Calculated properties

N_O-H complex near the a-Al2O3/a-InGa3Zn2O8 interface, 0.2 Å from interface 1 on the amorphous InGa3Zn2O8 side by r²SCAN (remark: one site in one model; the passivant doesn't stay bonded at the defect; its depth differs with its charge; this method missed its lab check) -> length of the O-H bond, charge +6 1.005 Å, ωe of the O-H stretch, charge state +6 2902 cm-1, anharmonically corrected O-H stretching frequency, q = +6 2441 cm-1, harmonic O-D stretch wavenumber at charge state +6 2112 cm-1, anharmonic O-deuterium stretching vibrational frequency in the +6 charge state 1876 cm-1
pristine Rh(111), recoil ejection of Rh from the surface, recoil atom: outermost Rh, Rh–Rh bonds to surface: 9, direction: outward normal, recoil energy: 7.48 eV, cell area: 0.75 nm², temperature: 0 K, trajectories: 1 by r²SCAN molecular dynamics -> Rh restoring force (t = 145.73 fs) 0.90 eV/Å, Rh restoring force (t = 187.73 fs) 0.40 eV/Å, Rh restoring force (t = 241.73 fs) 0.20 eV/Å
O vacancy with added F near the amorphous HfO2/amorphous SiO2 interface, 1.5 Å from interface 1 on the amorphous SiO2 side by HSE06 (remark: one site in one model) -> total spin magnetization in charge state -1 0.00 μB, shortest bond distance from the F atom, to a neighbouring Si, charge state -1 1.610 Å, intrinsic atomic orbital (IAO) partial charge of F in charge state -1 -0.50 e
Si nitride Si-N bond cleavage by HF2⁻ (Si(OH)3-NHSiH3 cluster, aqueous phase), 1 M etchant, 2 more waters treated explicitly, associative channel by DLPNO-CCSD(T)/CBS//B3LYP-D4 plus ωB97M-V/SMD solvation (remark: this method missed its lab check) -> G_rel of the product complex (25 °C, reference: infinitely separated reactants) -26.1 kJ mol⁻¹